In₂Ga₂Sn [No. 12] by DFT-r2SCAN => mean Bader basin volume (In) 24.9 Å³, mean Bader basin volume (Ga) 20.4 Å³, mean Bader basin volume (Sn) 28.2 Å³